| crystal | space group | system | functional | remark | ionisation energy [eV] |
|---|---|---|---|---|---|
| GaSiO3 | P-31m, No. 162 | (11-20)-oriented surface, 4.7 Å thick film | DFT-HSE06 | doubtful: the cells may differ in a second way, such as a distortion that only some of them made, so their differences needn't come from the stated change | 7.87 |